First-principles data

triclinic FeS2Cl5 (P1) by HSE06 hybrid DFT → calculated energy gap 3.02 eV